BaCuP2O7 in P-1; r²SCAN; rms displacement of Ba along the a axis at 298 K: 0.095 angstrom; u<sub>rms</sub>(Ba) along b at 298 K: 0.101 angstrom; Ba c-axis RMS displacement at 298 K: 0.088 angstrom; rms displacement of Cu along the a axis at 298 K: 0.071 angstrom; u<sub>rms</sub>(Cu) along b at 298 K: 0.107 angstrom; Cu c-axis RMS displacement at 298 K: 0.081 angstrom
NiZrGe in Pnma; r²SCAN; rms displacement of Zr along the a axis at 298 K: 0.061 angstrom; u<sub>rms</sub>(Zr) along b at 298 K: 0.066 angstrom; Zr c-axis RMS displacement at 298 K: 0.064 angstrom; rms displacement of Ni along the a axis at 298 K: 0.080 angstrom; u<sub>rms</sub>(Ni) along b at 298 K: 0.075 angstrom; Ni c-axis RMS displacement at 298 K: 0.072 angstrom
PbFeO(BO3) in Pnma; r²SCAN+U; rms displacement of B along the a axis at 298 K: 0.092 angstrom; u<sub>rms</sub>(B) along b at 298 K: 0.072 angstrom; B c-axis RMS displacement at 298 K: 0.085 angstrom; rms displacement of O along the a axis at 298 K: 0.111 angstrom; u<sub>rms</sub>(O) along b at 298 K: 0.075 angstrom; O c-axis RMS displacement at 298 K: 0.095 angstrom
GaMg<sub>2</sub>AgSe<sub>4</sub> in I-42m; r²SCAN+rVV10; Se c-axis RMS displacement at 298 K: 0.122 angstrom; square root of the mean-square displacement (MSD) of Se along an axis normal to c at 298 K: 0.117 angstrom
lanthanum(III) phosphate in P2<sub>1</sub>/c; r²SCAN; rms displacement of La along the a axis at 298 K: 0.071 angstrom; u<sub>rms</sub>(La) along b at 298 K: 0.069 angstrom; La c-axis RMS displacement at 298 K: 0.068 angstrom; rms displacement of P along the a axis at 298 K: 0.064 angstrom; u<sub>rms</sub>(P) along b at 298 K: 0.067 angstrom; P c-axis RMS displacement at 298 K: 0.066 angstrom
dirubidium tetrathiomolybdate in Pnma; r²SCAN+rVV10; rms displacement of Rb along the a axis at 298 K: 0.157 angstrom; u<sub>rms</sub>(Rb) along b at 298 K: 0.165 angstrom; Rb c-axis RMS displacement at 298 K: 0.169 angstrom; rms displacement of Mo along the a axis at 298 K: 0.124 angstrom; u<sub>rms</sub>(Mo) along b at 298 K: 0.120 angstrom; Mo c-axis RMS displacement at 298 K: 0.123 angstrom
RuGaF<sub>6</sub> in R-3; r²SCAN; Ga c-axis RMS displacement at 298 K: 0.073 angstrom; square root of the mean-square displacement (MSD) of Ga along an axis normal to c at 298 K: 0.077 angstrom; Ru c-axis RMS displacement at 298 K: 0.068 angstrom; square root of the mean-square displacement (MSD) of Ru along an axis normal to c at 298 K: 0.071 angstrom; F c-axis RMS displacement at 298 K: 0.105 angstrom; square root of the mean-square displacement (MSD) of F along an axis normal to c at 298 K: 0.100 angstrom
MnBa<sub>2</sub>As<sub>2</sub> in Ibam; r²SCAN+rVV10; rms displacement of As along the a axis at 298 K: 0.115 angstrom; u<sub>rms</sub>(As) along b at 298 K: 0.106 angstrom; As c-axis RMS displacement at 298 K: 0.099 angstrom
ZnCdS<sub>2</sub> in Pmc2<sub>1</sub>; r²SCAN; rms displacement of Cd along the a axis at 298 K: 0.120 angstrom; u<sub>rms</sub>(Cd) along b at 298 K: 0.118 angstrom; Cd c-axis RMS displacement at 298 K: 0.123 angstrom; rms displacement of Zn along the a axis at 298 K: 0.114 angstrom; u<sub>rms</sub>(Zn) along b at 298 K: 0.111 angstrom; Zn c-axis RMS displacement at 298 K: 0.111 angstrom
NbS4 in C2/c; r²SCAN+rVV10; rms displacement of Nb along the a axis at 298 K: 0.102 angstrom; u<sub>rms</sub>(Nb) along b at 298 K: 0.120 angstrom; Nb c-axis RMS displacement at 298 K: 0.111 angstrom; rms displacement of S along the a axis at 298 K: 0.125 angstrom; u<sub>rms</sub>(S) along b at 298 K: 0.142 angstrom; S c-axis RMS displacement at 298 K: 0.134 angstrom
Ca2TiO4 in Pnma; r²SCAN; rms displacement of O along the a axis at 298 K: 0.092 angstrom; u<sub>rms</sub>(O) along b at 298 K: 0.089 angstrom; O c-axis RMS displacement at 298 K: 0.083 angstrom
MnLiF<sub>4</sub> in P2<sub>1</sub>/c; r²SCAN+U; rms displacement of Li along the a axis at 298 K: 0.128 angstrom; u<sub>rms</sub>(Li) along b at 298 K: 0.144 angstrom; Li c-axis RMS displacement at 298 K: 0.143 angstrom; rms displacement of Mn along the a axis at 298 K: 0.085 angstrom; u<sub>rms</sub>(Mn) along b at 298 K: 0.080 angstrom; Mn c-axis RMS displacement at 298 K: 0.078 angstrom
Ca2ZnAs2 in Cmc21; r²SCAN; rms displacement of Ca along the a axis at 298 K: 0.098 angstrom; u<sub>rms</sub>(Ca) along b at 298 K: 0.107 angstrom; Ca c-axis RMS displacement at 298 K: 0.114 angstrom; rms displacement of Zn along the a axis at 298 K: 0.091 angstrom; u<sub>rms</sub>(Zn) along b at 298 K: 0.109 angstrom; Zn c-axis RMS displacement at 298 K: 0.117 angstrom
Fe<sub>7</sub>Mn in I4/mmm; r²SCAN; Mn c-axis RMS displacement at 298 K: 0.074 angstrom; square root of the mean-square displacement (MSD) of Mn along an axis normal to c at 298 K: 0.080 angstrom; Fe c-axis RMS displacement at 298 K: 0.073 angstrom; square root of the mean-square displacement (MSD) of Fe along an axis normal to c at 298 K: 0.072 angstrom
MnCa<sub>4</sub>O<sub>5</sub> in I4/m; r²SCAN+U; Ca c-axis RMS displacement at 298 K: 0.070 angstrom; square root of the mean-square displacement (MSD) of Ca along an axis normal to c at 298 K: 0.070 angstrom; Mn c-axis RMS displacement at 298 K: 0.124 angstrom; square root of the mean-square displacement (MSD) of Mn along an axis normal to c at 298 K: 0.084 angstrom; O c-axis RMS displacement at 298 K: 0.094 angstrom; square root of the mean-square displacement (MSD) of O along an axis normal to c at 298 K: 0.079 angstrom
CaLaPS in R3m; r²SCAN+rVV10; Ca c-axis RMS displacement at 298 K: 0.087 angstrom; square root of the mean-square displacement (MSD) of Ca along an axis normal to c at 298 K: 0.094 angstrom; La c-axis RMS displacement at 298 K: 0.085 angstrom; square root of the mean-square displacement (MSD) of La along an axis normal to c at 298 K: 0.077 angstrom; P c-axis RMS displacement at 298 K: 0.087 angstrom; square root of the mean-square displacement (MSD) of P along an axis normal to c at 298 K: 0.082 angstrom
CuBaP in P-6m2; r²SCAN; Ba c-axis RMS displacement at 298 K: 0.093 angstrom; square root of the mean-square displacement (MSD) of Ba along an axis normal to c at 298 K: 0.093 angstrom; Cu c-axis RMS displacement at 298 K: 0.093 angstrom; square root of the mean-square displacement (MSD) of Cu along an axis normal to c at 298 K: 0.100 angstrom; P c-axis RMS displacement at 298 K: 0.100 angstrom; square root of the mean-square displacement (MSD) of P along an axis normal to c at 298 K: 0.082 angstrom
Ba2BiVO6 in Cmc21; r²SCAN; rms displacement of Ba along the a axis at 298 K: 0.114 angstrom; u<sub>rms</sub>(Ba) along b at 298 K: 0.132 angstrom; Ba c-axis RMS displacement at 298 K: 0.110 angstrom; rms displacement of Bi along the a axis at 298 K: 0.110 angstrom; u<sub>rms</sub>(Bi) along b at 298 K: 0.103 angstrom; Bi c-axis RMS displacement at 298 K: 0.091 angstrom
CuSeO<sub>4</sub>·H<sub>2</sub>O in P-1; r²SCAN; rms displacement of Cu along the a axis at 298 K: 0.092 angstrom; u<sub>rms</sub>(Cu) along b at 298 K: 0.104 angstrom; Cu c-axis RMS displacement at 298 K: 0.096 angstrom; rms displacement of H along the a axis at 298 K: 0.175 angstrom; u<sub>rms</sub>(H) along b at 298 K: 0.177 angstrom; H c-axis RMS displacement at 298 K: 0.182 angstrom
hafnium dioxide in Pca2<sub>1</sub>; r²SCAN; rms displacement of Hf along the a axis at 298 K: 0.051 angstrom; u<sub>rms</sub>(Hf) along b at 298 K: 0.052 angstrom; Hf c-axis RMS displacement at 298 K: 0.053 angstrom; rms displacement of O along the a axis at 298 K: 0.066 angstrom; u<sub>rms</sub>(O) along b at 298 K: 0.067 angstrom; O c-axis RMS displacement at 298 K: 0.070 angstrom
UScS<sub>3</sub> in Cmcm; r²SCAN; rms displacement of Sc along the a axis at 298 K: 0.083 angstrom; u<sub>rms</sub>(Sc) along b at 298 K: 0.081 angstrom; Sc c-axis RMS displacement at 298 K: 0.077 angstrom; rms displacement of U along the a axis at 298 K: 0.068 angstrom; u<sub>rms</sub>(U) along b at 298 K: 0.082 angstrom; U c-axis RMS displacement at 298 K: 0.095 angstrom
triclinic distrontium divanadate; r²SCAN; rms displacement of Sr along the a axis at 298 K: 0.102 angstrom; u<sub>rms</sub>(Sr) along b at 298 K: 0.111 angstrom; Sr c-axis RMS displacement at 298 K: 0.096 angstrom; rms displacement of V along the a axis at 298 K: 0.087 angstrom; u<sub>rms</sub>(V) along b at 298 K: 0.087 angstrom; V c-axis RMS displacement at 298 K: 0.084 angstrom
Ba2La(CO3)3F in P21/m; r²SCAN; rms displacement of Ba along the a axis at 298 K: 0.086 angstrom; u<sub>rms</sub>(Ba) along b at 298 K: 0.093 angstrom; Ba c-axis RMS displacement at 298 K: 0.091 angstrom; rms displacement of La along the a axis at 298 K: 0.077 angstrom; u<sub>rms</sub>(La) along b at 298 K: 0.074 angstrom; La c-axis RMS displacement at 298 K: 0.080 angstrom
sigma-Ni2P2O7 in P21/c; r²SCAN+U; rms displacement of Ni along the a axis at 298 K: 0.077 angstrom; u<sub>rms</sub>(Ni) along b at 298 K: 0.072 angstrom; Ni c-axis RMS displacement at 298 K: 0.072 angstrom; rms displacement of P along the a axis at 298 K: 0.059 angstrom; u<sub>rms</sub>(P) along b at 298 K: 0.061 angstrom; P c-axis RMS displacement at 298 K: 0.063 angstrom